DFT results

Task: estimate the DFT-PBE result for KLiNb2O6 [R3] (remark: without LO-TO splitting).
Answer: top optical phonon 767 cm⁻¹

Task: estimate the EAM (force field) result for PdAl2 [Fm-3m] (remark: without LO-TO splitting).
Answer: top optical phonon 210 cm⁻¹

Task: estimate the DFT (r2SCAN) result for GdCo3B2 [P6/mmm, no. 191] (+3% strain along the [0001] axis, no transverse cell relaxation).
Answer: density of states within about 0.2 eV of the Fermi level 0.495 states/eV per atom, spin polarisation near the Fermi level -23.16 % and largest spin moment on one atom 6.793 μB

Task: estimate the PET-OMat-S (machine-learned potential) result for CuAu-ordered GaAlAs2 [P-4m2] (+2% biaxial strain in the (001) plane).
Answer: lowest optical phonon at the zone centre (negative if imaginary) 87.09 cm⁻¹